compound & space group & method & remark & formation energy from the elements [eV per atom] \\
\hline
Y$_{2}$Au$_{2}$Ga & Cmmm & HSE06 & - & -0.80 \\
Rb$_{2}$NaAgTiSe$_{4}$ & C222 & BEEF-vdW & - & -1.09 \\
Ti$_{4}$PtPd & P4/mmm & PBEsol & - & -0.59 \\
Ta$_{5}$Pt & C2/m & AM05 & doubtful: it includes the strain energy of another functional's geometry & -0.26 \\